Within RPBE//r²SCAN+rVV10, the etch step (*O)SiF3 + HF(g) + NH3(g) → *OH + NH3(g) + SiF4(g) (HF breaking the last Si-O back bond, with NH3 as the proton's relay; once the site has reacted with 1 HF) on α-quartz SiO2(0001) with 9.7 F per nm² (1.44 nm² cell) (remark: r2SCAN+rVV10 missed its lab check on barriers; a barrierless path may exist) is found to have a forward barrier from the adsorbed state of 1.18 eV, a transition-state energy relative to the separated reactants of 0.77 eV, a ΔE‡_rev (adsorbed products → TS) of 1.52 eV and an overall reaction barrier, taken as the greatest climb from any state to a later one on the energy profile including desorption of 1.18 eV. Within DFT-PBEsol, the band of the As-S stretch of S bonded to As and two Ga (one mode per cell) on GaAs(100)-(2×2), ending in As-S pairs (1.3 nm² supercell) (remark: not checked against measurements) is found to have an IR intensity per cell with the field normal to the surface of 0.5 km/mol. Within r²SCAN molecular dynamics, the recoil ejection of MoF6S2 from the surface of 2D MoS2 (one layer) with added F at 5.7 nm⁻² (single trajectory, recoil energy 0.5506 eV, whole MoF6S2 group kicked along the outward surface normal, 1 Mo–S bond to the surface, group's Mo atom 2.59 Å below the topmost atom, 1.40 nm² cell, 0 K) is found to have a surface-normal KE of MoF6S2 at 86.5 fs of 0.40 eV, a surface-normal KE of MoF6S2 at 191.11 fs of 0.24 eV and a surface-normal KE of MoF6S2 at 338.22 fs of 0.12 eV. Within HISS, V_Ga near the SiO2/GaN interface on the polar faces of GaN (GaN side of interface 1, the Ga-face (0001) of GaN facing SiO2, 5.9 Å in, 4 N neighbours) (remark: one site in one model; a metastable level in HSE06; a broken-symmetry spin state; the same calculation in HSE06 missed its lab check) is found to have a thermodynamic charge-state transition energy (+1/0) from the valence band top of GaN of 1.29 eV. The (P_In–Mg_In) defect complex in InP (charge 0, C1 symmetry, local vibrational mode: the 9th highest of 12 found about its light atoms, in a phonon gap) was studied in DFT-r2SCAN (remark: its lab check passed, but had no case like this; further local modes may be missing), where its harmonic wavenumber shift Δν̃ of the ²⁶Mg-labelled defect relative to the ²⁴Mg defect equals -2.2 cm^-1. the reaction NH* → H* + N* on Al/Co-terminated CoAl(110) precovered with 6.6 Al(CH3) per nm² (0.91 nm² surface supercell) was studied in harmonic transition-state theory on r²SCAN+rVV10//rev-vdW-DF2 (remark: the same calculation in rev-vdW-DF2 missed its lab check on clean surfaces' barriers; an adsorbed state may be short-lived; the barrier may be too high, as the path starts above the reactants' lowest state; the layer rearranges into a higher form than its reference, and a lower one may exist; the slab's lower magnetic state isn't used), where its lg(k_fwd/s⁻¹) at 200 °C equals -4.8, its lg(k_fwd/s⁻¹) at 300 °C equals -1.5 and its lg(k_fwd/s⁻¹) at 400 °C equals 0.7. Within DFT-r2SCAN, an O atom (bonded to 2 Ga and 1 Zn at 1.83 to 1.97 Å) in amorphous 2:3:1 indium-gallium-zinc oxide (no defects, quench #8) (remark: such values missed their lab check; a learned potential made the glass) is found to have a ¹⁷O quadrupolar coupling constant C_Q of 5.39 MHz and an EFG tensor asymmetry of 0.20. a single Ni adatom on monolayer h-BN under 3% of biaxial tension was studied in rev-vdW-DF2 (remark: the same calculation in r2SCAN+rVV10 missed its lab check on barriers), where its minimum activation energy for surface diffusion by hopping equals 0.378 eV. An O atom (bonded to 2 In and 2 Zn; 1.64 Å from the defect) at an O vacancy holding two H (charge +2; as one H on metal and a hydroxyl; the missing O was bonded to 3 In and 1 Zn; nearest metals In at 2.1 Å, In at 2.2 Å, Zn at 2.7 Å, In at 2.7 Å and Zn at 2.9 Å) in amorphous 3:1:1 indium-gallium-zinc oxide was studied in DFT-r2SCAN (remark: not checked against measurements; a learned potential made the glass; without the cell's charged background, about 0.2 eV higher per unit of positive charge; with the core hole its sign may differ), where its initial-state contribution to the O 1s binding energy shift from the average over O atoms in the defect-free film equals 0.31 eV and its defect-induced initial-state shift in the O 1s binding energy of the same atom equals 0.39 eV. Within r²SCAN+rVV10, the reaction Y(dmae)2* + Hdmae(g) → Y(dmae)3* + H* (on O) (dmae = 2-dimethylaminoethoxide) at a top Y atom (originally bonded to 5 O) on bare bixbyite-type Y2O3(111) (surface unit cell of 1.94 nm²) (remark: not checked against measurements; a state may be metastable) is found to have an energy change on ligand uptake of -2.01 eV. Na on Cu's site next to Zn on Cu's site in Cu2O [Pn-3m] (in its lowest form at each charge) was studied in DFT-HSE06 (remark: the supercell may bias an open shell's anisotropy; not checked against measurements), where its formation energy change ΔE_form of the defect in charge state 0 for a +1.5% hydrostatic change in cell volume equals -106 meV, its formation energy relative to the unstrained crystal at -2% biaxial strain in the (001) plane, most stable orientation, defect charge 0 equals 22 meV, its formation energy relative to the unstrained crystal at +2% biaxial strain in the (001) plane, most stable orientation, defect charge 0 equals -66 meV, its change in defect formation energy at -1% strain under uniaxial stress along [110] for charge state 0, most favorable orientation equals 0 meV and its change in defect formation energy at +1% strain under uniaxial stress along [110] for charge state 0, most favorable orientation equals -18 meV. a single Pd adatom at a close-packed step of fcc Co(100) was studied in transition-state theory on r²SCAN+rVV10 with RPBE's prefactor (remark: this method missed its lab check on barriers), where its downhill hop rate across the step edge, per path, 25 °C equals 0.0074 s⁻¹, its downhill hop rate across the step edge, per path, 100 °C equals 6.1 s⁻¹, its downhill hop rate across the step edge, per path, 250 °C equals 13000 s⁻¹ and its downhill hop rate across the step edge, per path, 400 °C equals 890000 s⁻¹. the transition state of the gas-phase ligand exchange IrCl3 + SiH3N(CH3)2 → Ir(N(CH3)2)Cl2 + SiH3Cl (singlet path) was studied in ωB97X-D3(BJ), where its interatomic distance R(Ir-Cl) of the cleaving bond equals 2.43 Å, its Mayer bond order of the breaking Ir–Cl bond equals 0.38, its interatomic distance R(Si-N) of the cleaving bond equals 2.65 Å, its Mayer bond order of the breaking Si–N bond equals 0.17, its incipient Ir–N bond distance equals 1.94 Å and its Ir–N Mayer bond order (forming bond) equals 0.94. the reaction Ni(iPr-amd)2* → Ni(iPr-amd)* + iPr-amd* on Ni/Si-terminated NiSi(111) precovered with 3.9 Cl per nm² (1.54 nm² cell, iPr-amd: N,N'-diisopropylacetamidinate) was studied in RPBE//rev-vdW-DF2 (remark: the surface itself rearranges; the layer rearranges into a higher form than its reference, and a lower one may exist; an adsorbed state may be short-lived; the saddle has no imaginary mode on a rigid slab; the search may have missed a lower arrangement of the layer; the reactant is unbound in this method, so this means little), where its activation barrier relative to the adsorbed reactant equals 0.88 eV. Within r²SCAN on r²SCAN+rVV10 geometries, an O atom (in HO2; bonded to O, and to 2 Zn of the surface) of the adsorbed product of the step OH* + H2O2 → OOH* + H2O on hydroxylated (0001) surface of wurtzite ZnO with 5.6 bridging OH groups per nm² (adsorbate coverage of 0.92 per nm²) (remark: the slab has an unscreened polarization field; the product may have lower forms) is found to have an O Bader charge (ground state) of -0.65 e. Within DFT-r2SCAN, dissolved Ti in OsAl [Pm-3m] (rich limits set by the pure elements or spontaneous vacancies, ignoring other compounds) (remark: this method missed its lab check; this route is in doubt) is found to have an equilibrium activation energy for diffusion by the Os vacancy mechanism, relative to its most stable site (Os-rich limit) of 5.68 eV and an equilibrium activation energy for diffusion by the Os vacancy mechanism, relative to its most stable site (Al-rich limit) of 3.18 eV.